DFT results

[hybrid DFT (HSE06)] Sr2FeO2F2 [I4/mmm]: lowest optical phonon at the zone centre (negative if imaginary) = 118.8 cm⁻¹